{"compound": "AgKF4", "space_group": "No. 140", "system": "cadmium atom occupying a silver lattice site, 1 in 4", "method": "HLE17", "net spin magnetisation per cell [μB]": 1.008, "maximum spin magnetic moment on a single atom [μB]": 0.202}
{"compound": "pseudo-hollandite Cr5TlS8", "system": "neutral chromium vacancy defect (site 1 of 3), 28-atom cell", "method": "r2SCAN", "remark": "not the ground state", "net spin magnetisation per cell [μB]": 24, "maximum spin magnetic moment on a single atom [μB]": 2.878}
{"compound": "ordered In0.625Ga0.375Se0.625S0.375", "space_group": "No. 156", "system": "neutral gallium vacancy defect (site 1 of 3), 48-atom cell", "method": "HSE06+D3(BJ)", "remark": "doubtful", "net spin magnetisation per cell [μB]": 0.500, "maximum spin magnetic moment on a single atom [μB]": 0.043}
{"compound": "D019 MoCo3", "space_group": "P63/mmc", "system": "Ta substituting for Co, 1 in 18", "method": "PBEsol", "remark": "doubtful", "net spin magnetisation per cell [μB]": 0.003}
{"compound": "ZnAgCr4Se8", "space_group": "No. 119", "system": "bismuth atom occupying a selenium lattice site (next to 1 Ag and 3 Cr), 1 in 16", "method": "HISS", "net spin magnetisation per cell [μB]": 25.01, "maximum spin magnetic moment on a single atom [μB]": 3.351}
{"compound": "PbHgO3", "space_group": "No. 148", "system": "neutral mercury vacancy defect, 40-atom cell", "method": "LDA", "net spin magnetisation per cell [μB]": 2.074, "maximum spin magnetic moment on a single atom [μB]": 0.158}
{"compound": "WBaO4", "space_group": "No. 15", "system": "silicon atom occupying an oxygen lattice site, 1 in 16", "method": "OFR2", "remark": "doubtful: the cells may differ in a second way, such as a distortion that only some of them made, so their differences needn't come from the stated change", "net spin magnetisation per cell [μB]": 2, "maximum spin magnetic moment on a single atom [μB]": 0.424}
{"compound": "In2AlPAs2", "space_group": "P3m1", "system": "Ge substituting for As (site 3 of 4), 1 in 16", "method": "PBEsol+D3(BJ)", "remark": "doubtful: the moment doesn't fit the electron count, so bands are partly filled on this k-mesh", "net spin magnetisation per cell [μB]": 0.556, "maximum spin magnetic moment on a single atom [μB]": 0.096}